Computed values

Task: estimate the HSE06 ΔSCF on r²SCAN+rVV10 geometries result for a Sn atom (in C6H18N3Sn; bonded to 3 N, and to O of the surface) of the adsorbed product of the step O-H* + Sn(NMe2)4 → O-Sn(NMe2)3* + HNMe2 on α-cristobalite SiO₂(101) with 4.9 Q³ silanols/nm² (areal coverage of 0.61 per square nanometer) (remark: not checked against measurements; the product may have lower forms).
Answer: core-level Sn 3d5/2 binding-energy shift (relative to Sn bonded to 4 N in gaseous Sn(NMe2)4) 1.36 eV